First-principles data

We ran r2SCAN+rVV10 on amorphous Hf54Zr46 oxide (remark: a learned potential made the glass) and found that its mean Born effective charge (BEC) on hafnium atoms is 5.02 e, its mean Born effective charge (BEC) on oxygen atoms is -2.54 e and its mean Born effective charge (BEC) on zirconium atoms is 5.16 e.

We ran r2SCAN+rVV10 on melt-quenched amorphous Ta-Si-O (cation ratio Ta:Si = 78:22) (remark: a learned potential made the glass) and found that its mean Born effective charge (BEC) on oxygen atoms is -2.34 e, its mean Born effective charge (BEC) on silicon atoms is 4.06 e and its mean Born effective charge (BEC) on tantalum atoms is 6.04 e.

We ran r2SCAN+rVV10 on melt-quenched amorphous Al25.9B8.5Zr6.1O51.2N8.3 (remark: a learned potential made the glass) and found that its mean Born effective charge (BEC) on aluminum atoms is 2.84 e, its mean Born effective charge (BEC) on boron atoms is 2.13 e, its mean Born effective charge (BEC) on nitrogen atoms is -2.22 e, its mean Born effective charge (BEC) on oxygen atoms is -1.96 e and its mean Born effective charge (BEC) on zirconium atoms is 4.56 e.

We ran r2SCAN+rVV10 on melt-quenched amorphous La-Te-O (cation ratio La:Te = 45:55) (remark: a learned potential made the glass) and found that its mean Born effective charge (BEC) on lanthanum atoms is 4.24 e, its mean Born effective charge (BEC) on oxygen atoms is -2.17 e and its mean Born effective charge (BEC) on tellurium atoms is 3.53 e.

We ran r2SCAN+rVV10 on melt-quenched amorphous Si-K-Na-O (cation ratio Si:K:Na = 54:30:16) (remark: a learned potential made the glass; the cells have voids) and found that its mean Born effective charge (BEC) on potassium atoms is 1.16 e, its mean Born effective charge (BEC) on sodium atoms is 1.04 e, its mean Born effective charge (BEC) on oxygen atoms is -1.61 e and its mean Born effective charge (BEC) on silicon atoms is 2.94 e.

We ran r2SCAN+rVV10 on amorphous Ge40Se39S21 (remark: a learned potential made the glass) and found that its mean Born effective charge (BEC) on germanium atoms is 2.38 e, its mean Born effective charge (BEC) on sulfur atoms is -1.80 e and its mean Born effective charge (BEC) on selenium atoms is -1.48 e.

We ran r2SCAN+rVV10 on melt-quenched amorphous Se-Si-As-Te (23 at.% Si, 18 at.% As and 18 at.% Te, balance Se) (remark: a learned potential made the glass) and found that its mean Born effective charge (BEC) on arsenic atoms is 0.53 e, its mean Born effective charge (BEC) on selenium atoms is -1.26 e, its mean Born effective charge (BEC) on silicon atoms is 2.18 e and its mean Born effective charge (BEC) on tellurium atoms is -0.44 e.

We ran r2SCAN+rVV10 on amorphous Ta52Ti21Ge20Hf7 oxide (remark: a learned potential made the glass) and found that its mean Born effective charge (BEC) on germanium atoms is 3.95 e, its mean Born effective charge (BEC) on hafnium atoms is 5.25 e, its mean Born effective charge (BEC) on oxygen atoms is -2.36 e, its mean Born effective charge (BEC) on tantalum atoms is 6.07 e and its mean Born effective charge (BEC) on titanium atoms is 4.95 e.

We ran r2SCAN+rVV10 on amorphous Sb40P9Se51 (remark: a learned potential made the glass) and found that its mean Born effective charge (BEC) on phosphorus atoms is -0.43 e, its mean Born effective charge (BEC) on antimony atoms is 2.93 e and its mean Born effective charge (BEC) on selenium atoms is -2.20 e.

When amorphous Al46Si38Hf16 oxide is calculated with r2SCAN+rVV10 (remark: a learned potential made the glass), the mean Born effective charge (BEC) on aluminum atoms is 2.80 e, the mean Born effective charge (BEC) on hafnium atoms is 4.43 e, the mean Born effective charge (BEC) on oxygen atoms is -1.83 e and the mean Born effective charge (BEC) on silicon atoms is 3.29 e.

We ran r2SCAN+rVV10 on melt-quenched amorphous Si24.1Mg14.1Ca3.3O44.5N14 (remark: a learned potential made the glass) and found that its mean Born effective charge (BEC) on calcium atoms is 2.38 e, its mean Born effective charge (BEC) on magnesium atoms is 2.04 e, its mean Born effective charge (BEC) on nitrogen atoms is -2.13 e, its mean Born effective charge (BEC) on oxygen atoms is -1.80 e and its mean Born effective charge (BEC) on silicon atoms is 3.05 e.

When melt-quenched amorphous Si31.1B10.4O20.5N38.1 is calculated with r2SCAN+rVV10 (remark: a learned potential made the glass), the mean Born effective charge (BEC) on boron atoms is 2.05 e, the mean Born effective charge (BEC) on nitrogen atoms is -2.19 e, the mean Born effective charge (BEC) on oxygen atoms is -1.85 e and the mean Born effective charge (BEC) on silicon atoms is 3.24 e.